cubic SrThPt<sub>4</sub> in F-43m, #216, face: (1 0 0) by r²SCAN => share of the equilibrium shape on {100} 58 %
tetragonal BaBe<sub>13</sub> in P4/mbm, #127 by r²SCAN => share of the equilibrium shape on {100} 0.0 %
cubic mercury telluride in F-43m, #216, face: (1 0 0) by DFT-LDA => share of the equilibrium shape on {100} 26 %